Simulation summary

Ga$_2$TlNaCl$_8$ (R$\bar{3}$); r2SCAN+rVV10; electron density of states mass 1.5 m_e; effective density of conduction states at 300 K 4.5e+19 per cm³; distance to the next conduction band 0.28 eV; hole mass 10 m_e; hole density of states mass 16 m_e; effective density of valence states at 300 K 1.7e+21 per cm³
Mn$_{15}$O$_{28}$ (P$\bar{1}$); r2SCAN+U; electron density of states mass 2.9 m_e; effective density of conduction states at 300 K 1.2e+20 per cm³; distance to the next conduction band of its spin 0.12 eV; distance to the conduction bottom of the other spin 0.84 eV; hole mass 10 m_e; hole density of states mass 6.4 m_e
La$_3$Si$_2$O$_8$F (C2/c); r²SCAN; electron density of states mass 3.3 m_e; effective density of conduction states at 300 K 1.5e+20 per cm³; distance to the next conduction band 0.02 eV; hole mass 2.8 m_e; hole density of states mass 4.5 m_e; effective density of valence states at 300 K 2.4e+20 per cm³
Tl$_2$SeBr$_4$Cl$_2$ (I4/mmm); r2SCAN+rVV10; electron density of states mass 1.1 m_e; effective density of conduction states at 300 K 2.8e+19 per cm³; distance to the next conduction band 1.14 eV; hole mass 1.6 m_e; hole density of states mass 5.2 m_e; effective density of valence states at 300 K 3e+20 per cm³
C$_9$H$_{13}$NO$_6$S (P2$_1$); r2SCAN+rVV10; electron density of states mass 10 m_e; effective density of conduction states at 300 K 8.3e+20 per cm³; distance to the next conduction band 0.00 eV; hole mass 17 m_e; hole density of states mass 12 m_e; effective density of valence states at 300 K 9.9e+20 per cm³
V$_2$CaO$_6$ (C2/c); r²SCAN; electron density of states mass 5.7 m_e; effective density of conduction states at 300 K 3.4e+20 per cm³; distance to the next conduction band 0.00 eV; hole mass 6.8 m_e; hole density of states mass 11 m_e; effective density of valence states at 300 K 8.7e+20 per cm³
AgBiFe$_2$O$_8$ (P1); r2SCAN+U; electron density of states mass 9.6 m_e; effective density of conduction states at 300 K 7.4e+20 per cm³; distance to the next conduction band of its spin 0.11 eV; hole mass 3.5 m_e; hole density of states mass 3.6 m_e; effective density of valence states at 300 K 1.7e+20 per cm³
Cd2TeS (P-4m2); r2SCAN+rVV10; electron density of states mass 0.12 m_e; effective density of conduction states at 300 K 1e+18 per cm³; distance to the next conduction band 2.34 eV; hole mass 0.56 m_e; hole density of states mass 1.5 m_e; effective density of valence states at 300 K 4.5e+19 per cm³
Fe$_2$CoKBr$_8$ (P1); r2SCAN+U+rVV10; electron density of states mass 7.9 m_e; effective density of conduction states at 300 K 5.6e+20 per cm³; distance to the next conduction band of its spin 0.05 eV; distance to the conduction bottom of the other spin 1.11 eV; hole mass 9.4 m_e; hole density of states mass 6.4 m_e
Tl3Sc2PuS6 (C2/m); r²SCAN; electron density of states mass 15 m_e; effective density of conduction states at 300 K 1.4e+21 per cm³; distance to the next conduction band of its spin 0.00 eV; hole density of states mass 16 m_e; effective density of valence states at 300 K 1.6e+21 per cm³; distance to the next valence band of its spin 0.14 eV
Sr$_3$O$_5$C (I4/mcm); r²SCAN; electron density of states mass 7.5 m_e; effective density of conduction states at 300 K 5.2e+20 per cm³; distance to the next conduction band 0.00 eV; hole mass 1.2 m_e; hole density of states mass 1.6 m_e; effective density of valence states at 300 K 5.2e+19 per cm³
EuFr$_2$Cl$_4$ (I4/mmm); r2SCAN+rVV10; electron density of states mass 0.27 m_e; effective density of conduction states at 300 K 3.5e+18 per cm³; distance to the next conduction band of its spin 0.31 eV; distance to the conduction bottom of the other spin 0.05 eV; hole mass 21 m_e; hole density of states mass 16 m_e
BiF3 (Pnma); r²SCAN; electron density of states mass 5.2 m_e; effective density of conduction states at 300 K 2.9e+20 per cm³; distance to the next conduction band 0.00 eV; hole mass 3.3 m_e; hole density of states mass 5.9 m_e; effective density of valence states at 300 K 3.6e+20 per cm³
MoP$_2$O$_7$ (C2/c); r2SCAN+U; electron density of states mass 7.6 m_e; effective density of conduction states at 300 K 5.2e+20 per cm³; distance to the next conduction band of its spin 0.00 eV; distance to the conduction bottom of the other spin 1.19 eV; hole mass 5.0 m_e; hole density of states mass 3.7 m_e
Ti$_{12}$Bi$_{13}$La$_3$O$_{48}$ (P1); r²SCAN; electron density of states mass 1.5 m_e; effective density of conduction states at 300 K 4.5e+19 per cm³; distance to the next conduction band 0.18 eV; hole mass 8.2 m_e; hole density of states mass 7.7 m_e; effective density of valence states at 300 K 5.3e+20 per cm³
Ce$_2$CaRb$_2$Se$_6$ (C2/m); r2SCAN+rVV10; electron density of states mass 28 m_e; effective density of conduction states at 300 K 3.7e+21 per cm³; distance to the next conduction band 0.00 eV; hole mass 2.5 m_e; hole density of states mass 4.6 m_e; effective density of valence states at 300 K 2.5e+20 per cm³
La4Au3O4Cl (Amm2); r²SCAN; electron density of states mass 2.2 m_e; effective density of conduction states at 300 K 8.4e+19 per cm³; distance to the next conduction band 0.04 eV; hole mass 1.5 m_e; hole density of states mass 3.2 m_e; effective density of valence states at 300 K 1.5e+20 per cm³
Ag2ZnFeF7 (Imma); r2SCAN+U; electron density of states mass 44 m_e; effective density of conduction states at 300 K 7.3e+21 per cm³; distance to the next conduction band of its spin 0.00 eV; hole mass 25 m_e; hole density of states mass 23 m_e; effective density of valence states at 300 K 2.7e+21 per cm³
6H-MgRbH$_3$; r²SCAN; electron density of states mass 0.40 m_e; effective density of conduction states at 300 K 6.4e+18 per cm³; distance to the next conduction band 0.51 eV; hole mass 0.96 m_e; hole density of states mass 2.2 m_e; effective density of valence states at 300 K 8e+19 per cm³
CaSe2 (I4/mcm); r²SCAN; electron density of states mass 2.2 m_e; effective density of conduction states at 300 K 8e+19 per cm³; distance to the next conduction band 0.62 eV; hole mass 0.43 m_e; hole density of states mass 0.54 m_e; effective density of valence states at 300 K 9.9e+18 per cm³
SrCa3U2N6 (C2/m); r²SCAN; electron density of states mass 0.98 m_e; effective density of conduction states at 300 K 2.4e+19 per cm³; distance to the next conduction band of its spin 0.24 eV; hole density of states mass 22 m_e; effective density of valence states at 300 K 2.6e+21 per cm³; distance to the next valence band of its spin 0.11 eV
CuKRbAs (P2$_1$/m); r2SCAN+rVV10; electron density of states mass 0.49 m_e; effective density of conduction states at 300 K 8.6e+18 per cm³; distance to the next conduction band 0.23 eV; hole mass 4.4 m_e; hole density of states mass 5.7 m_e; effective density of valence states at 300 K 3.4e+20 per cm³
Ba2Mn2F11 (P32); r2SCAN+U; electron density of states mass 6.5 m_e; effective density of conduction states at 300 K 4.2e+20 per cm³; distance to the next conduction band of its spin 0.00 eV; distance to the conduction bottom of the other spin 1.20 eV; hole mass 35 m_e; hole density of states mass 8.4 m_e
K2HfCl2F4 (C2/m); r²SCAN; electron density of states mass 5.4 m_e; effective density of conduction states at 300 K 3.1e+20 per cm³; distance to the next conduction band 0.04 eV; hole mass 18 m_e; hole density of states mass 18 m_e; effective density of valence states at 300 K 1.9e+21 per cm³
C$_{11}$H$_{15}$NO$_2$ (P2$_1$); r2SCAN+rVV10; electron density of states mass 4.9 m_e; effective density of conduction states at 300 K 2.7e+20 per cm³; distance to the next conduction band 0.05 eV; hole mass 7.0 m_e; hole density of states mass 5.7 m_e; effective density of valence states at 300 K 3.4e+20 per cm³
VMnK$_2$Br$_6$ (P2$_1$/c); r2SCAN+U+rVV10; electron density of states mass 1.1 m_e; effective density of conduction states at 300 K 3.1e+19 per cm³; distance to the next conduction band of its spin 0.00 eV; distance to the conduction bottom of the other spin 0.60 eV; hole mass 4.1 m_e; hole density of states mass 4.3 m_e
NpPdBaO$_6$ (P$\bar{3}$1c); r²SCAN; electron density of states mass 5.9 m_e; effective density of conduction states at 300 K 3.6e+20 per cm³; distance to the next conduction band of its spin 0.00 eV; distance to the conduction bottom of the other spin 0.06 eV; hole density of states mass 34 m_e; effective density of valence states at 300 K 5.1e+21 per cm³
tusionite (MnSnB$_2$O$_6$); r2SCAN+U; electron density of states mass 0.63 m_e; effective density of conduction states at 300 K 1.3e+19 per cm³; distance to the next conduction band of its spin 1.37 eV; hole mass 6.4 m_e; hole density of states mass 6.8 m_e; effective density of valence states at 300 K 4.4e+20 per cm³
NaLiCuBr3 (P21/m); r²SCAN; electron density of states mass 0.42 m_e; effective density of conduction states at 300 K 6.9e+18 per cm³; distance to the next conduction band 1.90 eV; hole mass 3.6 m_e; hole density of states mass 7.2 m_e; effective density of valence states at 300 K 4.8e+20 per cm³
BiMg$_2$Na$_2$P (P4mm); r²SCAN; electron density of states mass 0.18 m_e; effective density of conduction states at 300 K 2e+18 per cm³; distance to the next conduction band 0.92 eV; hole mass 0.45 m_e; hole density of states mass 5.2 m_e; effective density of valence states at 300 K 3e+20 per cm³
C$_{12}$H$_8$MnN$_2$O$_4$ (C2/c); r2SCAN+rVV10; electron density of states mass 1.7 m_e; effective density of conduction states at 300 K 5.5e+19 per cm³; distance to the next conduction band of its spin 0.36 eV; hole mass 33 m_e; hole density of states mass 17 m_e; effective density of valence states at 300 K 1.8e+21 per cm³
franklinite (Fe$_2$ZnO$_4$); r2SCAN+U; electron density of states mass 2.9 m_e; effective density of conduction states at 300 K 1.2e+20 per cm³; distance to the next conduction band of its spin 0.15 eV; hole mass 3.2 m_e; hole density of states mass 5.9 m_e; effective density of valence states at 300 K 3.6e+20 per cm³